First-principles data

LiSrAs (Pnma), (111) surface
functional: r2SCAN+rVV10
surface energy per unit area: 0.90 J/m²

Zr2RhPt7(131) surface (#65)
functional: r2SCAN
surface energy per unit area: 2.08 J/m²

tetragonal indium monotelluride(100) surface (#140)
functional: r2SCAN
surface energy per unit area: 0.16 J/m²

Li3Ti3Ta5Ir8Si8(01-15) surface (#160)
functional: r2SCAN
remark: may be polar
surface energy per unit area: 2.37 J/m²

ZrNi4Ge2(210) surface (#136), without spin polarization
functional: LDA
surface energy per unit area: 2.17 J/m²

pentatitanium trisilicide (Ti5Si3) (#193), (0001) slab
functional: r2SCAN
surface energy per unit area: 2.15 J/m²

Al4TaN5 (P3m1), (01-11) surface
functional: r2SCAN
remark: may be polar
surface energy per unit area: 2.09 J/m²

Rb8WMo8Sb6TeO48(100) surface (#5)
functional: r2SCAN
remark: perhaps lowered by a distortion
surface energy per unit area: 0.75 J/m²

Cd3ZnTe4 (P63mc), (21-30) surface
functional: r2SCAN+rVV10
surface energy per unit area: 0.35 J/m²

gamma′-TaCo3(110) surface
functional: r2SCAN
surface energy per unit area: 2.89 J/m²

Ba4Ca8H21F3(11-20) surface (#189)
functional: r2SCAN
surface energy per unit area: 0.53 J/m²

SrSnTe2(01-12) surface (#164)
functional: r2SCAN
surface energy per unit area: 0.33 J/m²

AgSe (Cmcm), (001) surface
functional: r2SCAN
surface energy per unit area: 0.30 J/m²

CaPdCu4(311) surface (#216)
functional: r2SCAN
surface energy per unit area: 1.32 J/m²

Ta3Co2OsN(111) surface (#227)
functional: r2SCAN
surface energy per unit area: 2.66 J/m²

Ni2ZnSi3 (R3m), (01-12) surface, no spin
functional: r2SCAN
surface energy per unit area: 1.43 J/m²